{"compound": "6-atom Mo nucleus on low-cristobalite SiO2(101) carrying 4.9 Si-H surface species per nm²", "method": "r2SCAN+rVV10", "remark": "this method missed its lab check; reactions weren't searched for, so a lower one may exist", "energy of the configuration with broken surface bonds relative to the lowest-energy intact one [eV]": -3.39}